compound	system	method	remark	top-interface CBO shift from the stoichiometric-interface value [eV]
(0001)-oriented wurtzite Al0.67Sc0.33N between shorted (110)-oriented tungsten electrodes	8 cation planes thick, ordered alloy with zigzag chains of the rarer cation, bcc W strained to fit the film, abrupt single-domain model, with 1/3 N added for each outermost cation at its top interface, polarized toward the top interface	LDA on r2SCAN+rVV10 geometries	not checked against measurements	0.09
(001)-oriented polar orthorhombic Hf0.5Zr0.5O2 (space group Pca2_1) between short-circuited (110)-oriented molybdenum electrodes	8 cation planes thick, ordered alloy, bcc Mo strained to fit the film, abrupt single-domain model, polarization counted from cubic fluorite, with Hf in place of all the outermost cations at its top interface, polarized away from the top interface	r2SCAN+rVV10	not checked against measurements	-0.03
a shorted capacitor of polar (Pca21) Hf0.5Zr0.5O2 (001) between N-ended TiN(111) electrodes	8 cation planes thick, ordered alloy, rock-salt TiN strained to fit the film, abrupt single-domain model, polarization counted from cubic fluorite, with 1 O added for each outermost cation at its top interface, polarized toward the top interface	TASK on r2SCAN+rVV10 geometries	not checked against measurements; an electrode reconstructed; an electrode reconstructed in the reference capacitor	-2.12
short-circuited Rh(111)/Hf0.5Zr0.5O2(111)/Rh(111) capacitor with the film in the ferroelectric Pca2_1 phase	6 cation planes thick, ordered alloy, fcc Rh strained to fit the film, abrupt single-domain model, polarization counted from cubic fluorite, with 1/2 O removed and 1/2 N added for each outermost cation at its top interface, polarized toward the top interface	LDA on r2SCAN+rVV10 geometries	not checked against measurements	-0.38
a shorted capacitor of wurtzite Al0.67Sc0.33N (0001) between Mo(110) electrodes	8 cation planes thick, ordered alloy with zigzag chains of the rarer cation, bcc Mo strained to fit the film, single domain, with In in place of all the outermost cations at its top interface, polarized away from the top interface	r2SCAN+rVV10	not checked against measurements; an interface reacted	0.42
a shorted capacitor of polar (Pca21) ZrO2 (111) between Ru(0001) electrodes	6 cation planes thick, hcp Ru strained to fit the film, abrupt single-domain model, polarization counted from cubic fluorite, with 1/2 O removed for each outermost cation at its top interface, polarized toward the top interface	RPBE on r2SCAN+rVV10 geometries	not checked against measurements	-0.38
a shorted capacitor of polar (Pca21) ZrO2 (001) between Mo(110) electrodes	8 cation planes thick, bcc Mo strained to fit the film, abrupt single-domain model, polarization counted from cubic fluorite, with 1 O removed for each outermost cation at its top interface, polarized away from the top interface	TASK on r2SCAN+rVV10 geometries	not checked against measurements	-0.24
short-circuited TiN(111)/Pca2_1-HfO2(001)/TiN(111) heterostructure with each electrode terminated by its Ti plane	8 cation planes thick, rock-salt TiN strained to fit the film, abrupt single-domain model, polarization counted from cubic fluorite, with 1/2 O removed and 1/2 N added for each outermost cation at its top interface, polarized away from the top interface	r2SCAN+rVV10	not checked against measurements	0.40
short-circuited CoSi2(001)/Hf0.5Zr0.5O2(001)/CoSi2(001) capacitor with a ferroelectric Pca2_1 film and Si-terminated electrodes	8 cation planes thick, ordered alloy, fluorite-type CoSi2 strained to fit the film, abrupt single-domain model, polarization counted from cubic fluorite, with 1/2 O added for each outermost cation at its top interface, polarized away from the top interface	r2SCAN+rVV10	not checked against measurements; the electrode is strained by up to 5.1%	1.02
a shorted capacitor of polar (Pca21) ZrO2 (001) between Ti-ended TiN(111) electrodes	8 cation planes thick, rock-salt TiN strained to fit the film, abrupt single-domain model, polarization counted from cubic fluorite, with 1/2 O added for each outermost cation at its top interface, polarized toward the top interface	TASK on r2SCAN+rVV10 geometries	not checked against measurements; a band edge is near the Fermi level in r2SCAN+rVV10, so carriers may spill into the film in the reference capacitor; electrons in the film probably pin an interface's barrier in the reference capacitor	0.23
short-circuited IrO2(100)/Pca2_1-Hf0.5Zr0.5O2(001)/IrO2(100) heterostructure with each electrode terminated by its O plane	8 cation planes thick, ordered alloy, rutile IrO2 strained to fit the film, abrupt single-domain model, polarization counted from cubic fluorite, with 1/2 N added for each outermost cation at its top interface, polarized away from the top interface	TASK on r2SCAN+rVV10 geometries	not checked against measurements; an electrode reconstructed; the reference film became distorted at an interface	-0.69
short-circuited Ir(111)/Hf0.5Zr0.5O2(111)/Ir(111) capacitor with the film in the ferroelectric Pca2_1 phase	6 cation planes thick, ordered alloy, fcc Ir strained to fit the film, abrupt single-domain model, polarization counted from cubic fluorite, with 1/2 N added for each outermost cation at its top interface, polarized toward the top interface	r2SCAN+rVV10	not checked against measurements	0.02
a shorted capacitor of polar (Pca21) HfO2 (001) between W(110) electrodes	8 cation planes thick, bcc W strained to fit the film, abrupt single-domain model, polarization counted from cubic fluorite, with 1/2 N added for each outermost cation at its top interface, polarized toward the top interface	PBEsol on r2SCAN+rVV10 geometries	not checked against measurements	-0.34
(001)-oriented polar orthorhombic HfO2 (space group Pca2_1) between short-circuited (110)-oriented molybdenum electrodes	8 cation planes thick, bcc Mo strained to fit the film, abrupt single-domain model, polarization counted from cubic fluorite, with 1/2 N added for each outermost cation at its top interface, polarized away from the top interface	r2SCAN+rVV10	not checked against measurements	0.00
(111)-oriented polar orthorhombic HfO2 (space group Pca2_1) between short-circuited (0001)-oriented ruthenium electrodes	6 cation planes thick, hcp Ru strained to fit the film, abrupt single-domain model, polarization counted from cubic fluorite, with 1 O added for each outermost cation at its top interface, polarized toward the top interface	PBEsol on r2SCAN+rVV10 geometries	not checked against measurements	0.64
short-circuited TaN(111)/Pca2_1-Hf0.5Zr0.5O2(001)/TaN(111) heterostructure with each electrode terminated by its Ta plane	8 cation planes thick, ordered alloy, rock-salt TaN strained to fit the film, abrupt single-domain model, polarization counted from cubic fluorite, with 1/2 O removed and 1/2 F added for each outermost cation at its top interface, polarized away from the top interface	TASK on r2SCAN+rVV10 geometries	not checked against measurements; an electrode reconstructed in the reference capacitor	0.19